formula	symmetry	method	bulk modulus B0 [GPa]
HgMgSeTe	Pmm2	PBEsol	43